Simulation summary

(111)-oriented TiN with O on every N site of the next growth layer and H attached to one of every three such O atoms, surface Ti atom (bonded to 2 O and 3 N, and to N of the adsorbate; 1.0 Å below the adsorbate-free surface's top heavy atom; one of 2 alike) beside adsorbed atomic N, coverage 1.08 × 10¹⁴ cm⁻²; PBEsol ΔSCF on r²SCAN+rVV10 geometries (remark: its lab check passed, but had no case like this; an idealized termination; its calibration, in a metal, may not carry over; a bond of the surface opens); core-level Ti 2p3/2 binding energy (from the Fermi level, calibrated to one measured line) 455.29 eV
native cobalt oxide, modelled as wurtzite CoO(0001) with 5.7 bridging OH/nm², tetrakis(dimethylamido)hafnium adsorbed on a full inhibitor layer of butanethiol (bound by BuSH + OH* → C4H9S* + H2O; 5.7 per nm²), in-plane cell area 1.40 nm²; transition-state theory on optB88-vdW//r²SCAN+rVV10 (remark: not checked against measurements; this method nearly closes the oxide's gap; with estimated vibrations); log10 of the rate constant of molecular desorption in s⁻¹ (150 °C) 11.2; log10 of the rate constant of molecular desorption in s⁻¹ (250 °C) 12.7
amorphous In-Ga-Zn oxide (In:Ga:Zn = 2:2:1), O atom (neighbours Ga at 1.81 Å (which has 4 O), Zn at 2.00 Å (5 O), In at 2.16 Å (5 O); 2.41 Å from the defect) at interstitial H (charge -1; as H on metal; nearest metals Zn at 1.6 Å, In at 2.1 Å, Ga at 2.7 Å, In at 2.8 Å and In at 3.3 Å); LAK ΔSCF on r²SCAN geometries (remark: not checked against measurements; a learned potential made the glass; usually not the lowest form at this charge; includes a lasting rearrangement of the glass; without the cell's charged background, about 0.2 eV higher per unit of positive charge); core-level O 1s binding-energy shift (relative to its element's mean in the defect-free film) -0.73 eV
orthorhombic HfO2(100)/amorphous Al2O3 stack, O atom (bonded to 2 Al at 1.87 to 1.92 Å and 2 Hf at 2.17 to 2.21 Å; 0.4 Å into the orthorhombic HfO2 from the interface) in a stack; r²SCAN ΔSCF on HSE06 geometries (remark: atoms' shifts narrowly missed their lab check; one small model of the interface); core-level O 1s binding-energy shift (relative to the mean line inside the orthorhombic HfO2) 0.62 eV
a-SiO2 with an OH site density of 4.1 sites/nm², reaction O-H* + Hf(NMe2)4 → O-Hf(NMe2)3* + HNMe2 (Hf(NMe2)4 = tetrakis(dimethylamido)hafnium) at a full inhibitor layer of 2,2,6,6-tetramethyl-3,5-heptanedione (enol) (bound by Hthd + OH* → C11H19O2* + H2O; 1.4 per nm²), less one molecule per cell,, in-plane cell area 1.45 nm²; HSE06-D3(BJ)//r²SCAN+rVV10 (remark: not checked against measurements; one patch of a glass that a learned potential made; other bonds change too; the slab has a lower form); reaction energy (from the separated reactants to the adsorbed products) -3.52 eV; reaction energy (from the separated reactants to the separated products) -1.69 eV
a-InGaZnO (In:Ga:Zn = 2:1:2), Ga atom (bonded to 5 O; 2.60 Å from the defect) at interstitial H (charge -1; as a hydroxyl; nearest metals Ga at 2.5 Å, Ga at 2.6 Å, Zn at 2.7 Å, Zn at 2.7 Å and Zn at 3.0 Å); DFT (r2SCAN) (remark: such values missed their lab check; a learned potential made the glass; it may ionize in a larger cell; metals trap two of the electrons, and in HSE06 such forms are almost never as stable as charge +1; includes a lasting rearrangement of the glass); quadrupole coupling C_Q of ⁷¹Ga -21.9 MHz; field-gradient asymmetry η 0.11
a free-standing (011) film of 3 cation layers cut from polar orthorhombic (Pca21) ZrO2, polar axis c, bare, faces named by its polarization as cut; r²SCAN+rVV10 (remark: this method missed its lab check; the film left that phase as it relaxed, and what it became depends on the search); change from the bulk in the spacing between cation layers 1 and 2 (counted from the polarization's positive face) -1.3 %; change from the bulk in the spacing between cation layers 2 and 3 (counted from the polarization's positive face) -11.7 %
first intermediate on the reaction profile for Ge-O bond breaking in water with HF as the etchant (GeO2 represented by the GeCl3-OGeH3 cluster), 3 further explicit waters, etchant at 1 mol/L, associative path; at this point: adduct; ωB97M-V/SMD//B3LYP-D4; Ge-O Wiberg bond order (bond to the leaving group) 0.72; intrinsic atomic orbital charge on the central Ge 1.31 e; intrinsic atomic orbital charge on the leaving O -0.89 e; Ge-F Wiberg bond order (new bond) 0.46